{"compound": "bare monoclinic HfO2(-111)", "system": "ordered monolayer of the carboxylic acid C13H26O2 (R-COOH → RCOO* + H*, R = dodecyl, H* on a surface anion), 4.58 molecules per nm², 2 per cell", "method": "rev-vdW-DF2", "remark": "this kind of calculation missed its lab check; such tilts were far too large", "average inclination of the tails to the substrate normal [deg]": 42}
{"compound": "(111) face of bare copper", "system": "ordered monolayer of the phosphonic acid C10H6F17O3P (R-PO(OH)2 → RPO3H* + ½ H2, R = 1H,1H,2H,2H-perfluorodecyl), areal density 3.64 nm⁻², 2-molecule supercell", "method": "rev-vdW-DF2", "remark": "this kind of calculation missed its lab check; such tilts were far too large", "average inclination of the tails to the substrate normal [deg]": 27}